Calculated properties

a Ga dangling bond (backed by three As) near the interface of Al2O3 on In0.5Ga0.5As(110), 0.8 Å into the In0.5Ga0.5As from interface 2, the lower (110) face of In0.5Ga0.5As against Al2O3, total charge +1, reaction: Ga-H + H on an anion → bare Ga + H2 by DFT-r2SCAN (remark: one path at one site in one model; an end point may not be fully relaxed; not checked against measurements) -> product-state energy referenced to the neutral dangling bond alone, gaseous H2 and a hole at the valence band edge of In0.5Ga0.5As -0.92 eV